Calculated properties

[r2SCAN+rVV10] porous organosilicate glass (SiCOH) with two methyl groups to three Si (modelled as Si27C18O45H54), reaction Si-CH3 + HBr → Si-Br + CH4 of one molecule with one Si-CH3 bond, at one 1.84 Å bond picked as typical, with the attacked Si bonded to 3 O and 1 C, and the leaving C to 3 H and 1 Si at angles of 110°, 111° and 111° to the bond, with the molecule beside it, before it reacts (remark: the glass is a bond-switching model): atoms-in-molecules (AIM) charge on the Si undergoing attack = 3.14 e, Bader charge on the leaving C atom = -0.82 e, QTAIM charge of the molecule's Br atom = -0.26 e, net Bader charge on the transferring H = 0.24 e
[r2SCAN+rVV10] borophosphosilicate glass (BPSG) with 3 B and 2 P atoms per 14 Si atoms (Si28B6P4O75 cell), reaction Si-O + HCl → Si-Cl + H-O of one molecule with one Si-O bond, with the unreacted molecule near a typical 1.61 Å bond between the Si to be attacked (4 O neighbors) and the leaving O (2 Si neighbors, bond angle 147°) (remark: the glass is a bond-switching model): atoms-in-molecules (AIM) charge on the Si undergoing attack = 3.27 e, Bader charge on the leaving O atom = -1.64 e, QTAIM charge of the molecule's Cl atom = -0.39 e, net Bader charge on the transferring H = 0.37 e